DFT results

isolated neutral Br–Sb diatomic system, lowest electronic state found, relative to the separate atoms by scalar-relativistic r²SCAN (remark: not checked against measurements) -> interaction potential at an internuclear distance of 0.7 Å 891.4 eV, interaction potential at an internuclear distance of 0.8 Å 543.2 eV, interaction potential at an internuclear distance of 0.9 Å 334.2 eV, interaction potential at an internuclear distance of 1 Å 211.9 eV, interaction potential at an internuclear distance of 1.1 Å 138.5 eV, interaction potential at an internuclear distance of 1.2 Å 92.42 eV
an isolated pair of neutral S and Sb atoms, lowest electronic state found, relative to the separate atoms by scalar-relativistic LDA (remark: not checked against measurements) -> interaction potential at an internuclear distance of 2 Å -4.172 eV, interaction potential at an internuclear distance of 2.2 Å -4.844 eV
an isolated pair of neutral Te and Hf atoms, lowest electronic state found, relative to the separate atoms by scalar-relativistic PBE0 (remark: not checked against measurements) -> interaction potential at an internuclear distance of 0.4 Å 8195.4 eV, interaction potential at an internuclear distance of 0.45 Å 5639.2 eV, interaction potential at an internuclear distance of 0.5 Å 4004.4 eV, interaction potential at an internuclear distance of 0.6 Å 2173.9 eV, interaction potential at an internuclear distance of 0.7 Å 1241.6 eV, interaction potential at an internuclear distance of 0.8 Å 731.5 eV
isolated neutral Cu–W diatomic system, lowest electronic state found, relative to the separate atoms by scalar-relativistic PBE0 (remark: not checked against measurements) -> interaction potential at an internuclear distance of 0.35 Å 7591.4 eV, interaction potential at an internuclear distance of 0.4 Å 5110.5 eV, interaction potential at an internuclear distance of 0.45 Å 3565.8 eV, interaction potential at an internuclear distance of 0.5 Å 2556.2 eV, interaction potential at an internuclear distance of 0.6 Å 1363.4 eV, interaction potential at an internuclear distance of 0.7 Å 737.1 eV
isolated neutral He–Al diatomic system, lowest electronic state found, relative to the separate atoms by scalar-relativistic CCSD(T) (remark: not checked against measurements) -> interaction potential at an internuclear distance of 1.2 Å 4.508 eV, interaction potential at an internuclear distance of 1.3 Å 3.164 eV, interaction potential at an internuclear distance of 1.4 Å 2.301 eV, interaction potential at an internuclear distance of 1.5 Å 1.726 eV, interaction potential at an internuclear distance of 1.6 Å 1.324 eV, interaction potential at an internuclear distance of 1.8 Å 0.805 eV
isolated neutral Si–Tc diatomic system, lowest electronic state found, relative to the separate atoms by scalar-relativistic CCSD(T) (remark: not checked against measurements) -> interaction potential at an internuclear distance of 0.2 Å 10938.4 eV, interaction potential at an internuclear distance of 0.25 Å 6699.2 eV, interaction potential at an internuclear distance of 0.3 Å 4384.1 eV, interaction potential at an internuclear distance of 0.35 Å 3041.3 eV, interaction potential at an internuclear distance of 0.4 Å 2188.4 eV, interaction potential at an internuclear distance of 0.45 Å 1571.4 eV
isolated neutral Ti–Sr diatomic system, lowest electronic state found, relative to the separate atoms by scalar-relativistic r²SCAN (remark: not checked against measurements; r2SCAN's free Ti atom has a configuration that isn't the lowest in CCSD(T)) -> interaction potential at an internuclear distance of 1.5 Å 16.45 eV, interaction potential at an internuclear distance of 1.6 Å 10.87 eV, interaction potential at an internuclear distance of 1.8 Å 4.780 eV, interaction potential at an internuclear distance of 2 Å 1.907 eV, interaction potential at an internuclear distance of 2.2 Å 0.607 eV, interaction potential at an internuclear distance of 2.4 Å -0.026 eV
isolated neutral Cu–Mo diatomic system, lowest electronic state found, relative to the separate atoms by scalar-relativistic PBE0 (remark: not checked against measurements) -> interaction potential at an internuclear distance of 0.3 Å 7818.4 eV, interaction potential at an internuclear distance of 0.35 Å 5254.7 eV, interaction potential at an internuclear distance of 0.4 Å 3646.0 eV, interaction potential at an internuclear distance of 0.45 Å 2595.9 eV, interaction potential at an internuclear distance of 0.5 Å 1905.0 eV, interaction potential at an internuclear distance of 0.6 Å 1031.5 eV
isolated neutral Fe–Cu diatomic system, lowest electronic state found, relative to the separate atoms by scalar-relativistic ωB97M-V (remark: not checked against measurements) -> interaction potential at an internuclear distance of 0.6 Å 616.7 eV, interaction potential at an internuclear distance of 0.7 Å 347.7 eV, interaction potential at an internuclear distance of 0.8 Å 207.5 eV, interaction potential at an internuclear distance of 0.9 Å 126.9 eV, interaction potential at an internuclear distance of 1 Å 77.77 eV, interaction potential at an internuclear distance of 1.1 Å 48.02 eV
isolated neutral Ar–Se diatomic system, lowest electronic state found, relative to the separate atoms by scalar-relativistic PBE0 (remark: not checked against measurements) -> interaction potential at an internuclear distance of 3 Å 0.116 eV, interaction potential at an internuclear distance of 3.25 Å 0.039 eV
single gas-phase pair of neutral Tc atoms, lowest electronic state found, relative to the separate atoms by scalar-relativistic Hartree-Fock (remark: not checked against measurements) -> interaction potential at an internuclear distance of 0.3 Å 10935.9 eV, interaction potential at an internuclear distance of 0.35 Å 7487.8 eV, interaction potential at an internuclear distance of 0.4 Å 5252.6 eV, interaction potential at an internuclear distance of 0.45 Å 3691.3 eV, interaction potential at an internuclear distance of 0.5 Å 2675.7 eV, interaction potential at an internuclear distance of 0.6 Å 1519.0 eV
isolated neutral Cd–Ir diatomic system, lowest electronic state found, relative to the separate atoms by scalar-relativistic MP2 (remark: not checked against measurements; lacks spin-orbit coupling, which matters here) -> interaction potential at an internuclear distance of 1.8 Å 7.601 eV, interaction potential at an internuclear distance of 2 Å 1.975 eV, interaction potential at an internuclear distance of 2.2 Å 0.203 eV, interaction potential at an internuclear distance of 2.4 Å -0.689 eV
isolated neutral Ru–W diatomic system, lowest electronic state found, relative to the separate atoms by scalar-relativistic ωB97M-V (remark: not checked against measurements) -> interaction potential at an internuclear distance of 0.8 Å 636.4 eV, interaction potential at an internuclear distance of 0.9 Å 371.9 eV, interaction potential at an internuclear distance of 1 Å 219.5 eV
an isolated pair of neutral Rh and Pd atoms, lowest electronic state found, relative to the separate atoms by scalar-relativistic MP2 (remark: not checked against measurements; less sure, as one determinant describes the pair poorly) -> interaction potential at an internuclear distance of 0.45 Å 4026.6 eV, interaction potential at an internuclear distance of 0.5 Å 2967.2 eV, interaction potential at an internuclear distance of 1.5 Å 17.27 eV, interaction potential at an internuclear distance of 1.8 Å 2.010 eV, interaction potential at an internuclear distance of 2 Å -0.429 eV, interaction potential at an internuclear distance of 2.2 Å -0.739 eV
isolated neutral Ti–Y diatomic system, lowest electronic state found, relative to the separate atoms by scalar-relativistic LDA (remark: not checked against measurements) -> interaction potential at an internuclear distance of 0.25 Å 9022.4 eV, interaction potential at an internuclear distance of 0.3 Å 5954.3 eV, interaction potential at an internuclear distance of 0.35 Å 4090.0 eV, interaction potential at an internuclear distance of 0.4 Å 2806.6 eV, interaction potential at an internuclear distance of 0.45 Å 1996.1 eV, interaction potential at an internuclear distance of 0.5 Å 1467.7 eV
isolated neutral Mn–Zr diatomic system, lowest electronic state found, relative to the separate atoms by scalar-relativistic LDA (remark: not checked against measurements) -> interaction potential at an internuclear distance of 1.2 Å 27.70 eV, interaction potential at an internuclear distance of 1.3 Å 13.09 eV, interaction potential at an internuclear distance of 1.4 Å 4.454 eV, interaction potential at an internuclear distance of 1.5 Å -0.364 eV, interaction potential at an internuclear distance of 1.6 Å -2.781 eV, interaction potential at an internuclear distance of 1.8 Å -4.313 eV